formula	space group	case	theory	result
CdPb2Se3	P-3m1	-	HSE06	Debye temperature derived from elastic moduli 187.2 K
β-TeO3	-	(0001)-plane biaxial strain: -3%	r2SCAN	lowest q = 0 optical phonon frequency ν_opt (minus sign if imaginary) 224.6 cm-1
Sr2OIBr	No. 46	(100)-plane biaxial strain: +0.75%	PBEsol	ε(0) 11.3
NaScO2	No. 166	at p = 12 GPa	HSE06	D(E) averaged from about 0.2 eV below to about 0.2 eV above EF 0.455 states/eV per atom; avg. Fermi velocity vF 2.089 10⁵ m/s